Calculated properties

SnEu2Li2 (No. 43) was studied in PBE+U, where its E_form equals -0.3 eV per atom.

Within r²SCAN, AlScMgO4 (No. 160) (at 4 gigapascals) is found to have a calculated minimum direct energy gap of 5.250 eV.

Sc3GaO6 (No. 146) was studied in MS2 (remark: doubtful: it includes the strain energy of another functional's geometry), where its E_form equals -3.2 eV per atom.

RuCo (No. 166) was studied in SevenNet-0 (machine-learned potential) (remark: not the ground state), where its mean atomic volume equals 12 A^3/atom.